First-principles data

tetragonal Cu5 Pd4 (I4/mmm) / r2SCAN / bulk modulus B0: 172 GPa